Compound  Symmetry  System  Theory  Remark  Result
tetragonal Mg-Cr-Pd compound MgCr<sub>3</sub>Pd<sub>12</sub>  P4/mmm, No. 123  -  r²SCAN  -  mean Bader charge (Mg) 1.62 e; mean Bader charge (Cr) 1.03 e; mean Bader charge (Pd) -0.39 e
orthorhombic lanthanum copper germanide (La<sub>4</sub>CuGe<sub>3</sub>)  Pmm2, No. 25  -  r²SCAN  -  field gradient Vzz (Cu) 6.09 ×10²¹ V/m²; field gradient's asymmetry (Cu) 0.38; quadrupole coupling size (Cu) 32.4 MHz; highest NQR line (Cu) 16.6 MHz
Ag2V2O7  C2/m  -  r²SCAN  With all its spins parallel, the crystal lies 29 meV per spin above this order in r2SCAN, which is far less than in the model. So its spins don't follow the model, and none of these values can be relied on  mean spins with what they induce (Ag) 0.59 μB
tetragonal Zr<sub>5</sub>Ge<sub>2</sub>Sb  I4/mcm, No. 140  -  r²SCAN  -  absorption of a small sphere in water (400 to 700 nm) 15 μm²/μm³; absorption of a small sphere in water (700 to 1350 nm) 6.7 μm²/μm³
trigonal strontium lead manganese bromide (SrPbMnBr<sub>6</sub>)  P-31c, No. 163  -  r2SCAN+U+rVV10  -  hole mass (in the ab plane) 2.6 m_e; hole mass (along c) 23 m_e
orthorhombic rubidium lithium thallium bromide (Rb<sub>2</sub>LiTlBr<sub>5</sub>)  Cmc2<sub>1</sub>, No. 36  -  r2SCAN+rVV10  -  formation energy -1.5 eV per atom
rhombohedral cerium osmium phosphide (CeOsP<sub>2</sub>)  R-3m, No. 166  Os-189 Moessbauer spectrometry  r²SCAN  -  isomer shift against a source of ¹⁸⁹Ir (Os) 0.36 mm/s
FeRh5  Cmmm  -  r²SCAN  -  bulk modulus 255 GPa